First-principles data

## Pu2AgRb3S6 in C2/m
HSE06 results
computed least direct gap: 1.39 eV